According to DFT (r2SCAN), KSc2Hf3B8O2 (space group P-3m1) has a share of the equilibrium shape on its main form of face of 79 %, an elongation of the equilibrium shape of 1 and a sphericity of the equilibrium shape of 0.52.
According to DFT (r2SCAN), Cs2Ni3BC13Te4 (space group P-6, no. 174) has a share of the equilibrium shape on its main form of face of 86 %, a flatness of the equilibrium shape of 14.96, an elongation of the equilibrium shape of 1 and a sphericity of the equilibrium shape of 0.36.
At the DFT (r2SCAN) level, KLi3Nb4O8 (space group P-3m1) shows a share of the equilibrium shape on its main form of face of 64 %, an elongation of the equilibrium shape of 1 and a formation energy of a 5 nm particle of -2.433 eV per atom.
According to DFT (r2SCAN), HfMo2O8 (space group P63/m, no. 176) has a share of the equilibrium shape on its main form of face of 70 % and a flatness of the equilibrium shape of 1.